Calculated properties

PBEsol gives Ti7CN6 (space group R-3m) a formation energy of -1.8 eV/atom.
r2SCAN+rVV10 predicts that a (100) slab of C11b Al2Fe (4.5 Å film) (remark: doubtful: it includes the strain energy of another functional's geometry) has a surface energy of 3.1 J/m2.
PBEsol gives a (010) film of Ag2InSn (about 10 Å thick (on the ordered crystal's own axes)) a work function of 4.2 eV.
PBEsol gives a (110) slab of Ru2CrZr (space group P4/mmm) (8.9 Å film) (remark: doubtful: it includes the strain energy of another functional's geometry) a surface energy of 2.2 J/m2.